transition-state theory on r2SCAN+rVV10 gives the reaction O-H* + Hf(NMe2)4 → O-Hf(NMe2)3* + HNMe2 (Hf(NMe2)4 = tetrakis(dimethylamido)hafnium) at a full inhibitor layer of trimethoxy(propyl)silane (bound by Si(nPr)(OMe)3 + H* → SiC5H13O2* + CH4O; 2.3 per nm²) on hydroxylated monoclinic ZrO2 (-111) surface with a bridging OH density of 4.5 nm⁻² (1.33 nm² cell, gas at 10 Pa) (remark: not checked against measurements; from a constrained structure, not a true saddle; with estimated vibrations) a Arrhenius activation energy of the reaction from the adsorbed state (250 °C) of 3.65 eV, a log10 of the prefactor of the reaction from the adsorbed state in s⁻¹ (250 °C) of 7.1, a log10 of the rate constant of the reaction from the adsorbed state in s⁻¹ (250 °C) of -28.1 and a log10 of the reaction probability per collision (250 °C) of -41.8.
transition-state theory on optB88-vdW//r2SCAN+rVV10 gives the reaction O-H* + Ru(EtCp)2 → O-Ru(EtCp)* + EtCpH (Ru(EtCp)2 = bis(ethylcyclopentadienyl)ruthenium) at a full inhibitor layer of acetylacetone (enol) (bound by Hacac + OH* → C5H7O2* + H2O; 2.0 per nm²) on amorphous TiO2 with 4.1 OH per nm² (1.46 nm² cell, gas at 10 Pa) (remark: not checked against measurements; from a constrained structure, not a true saddle; one patch of a glass that a learned potential made; with estimated vibrations) a Arrhenius activation energy of the reaction from the adsorbed state (250 °C) of 2.82 eV, a log10 of the rate constant of the reaction from the adsorbed state in s⁻¹ (250 °C) of -14.4, a log10 of the reverse rate constant in s⁻¹ (250 °C) of 3.0 and a log10 of the reaction probability per collision (250 °C) of -20.0.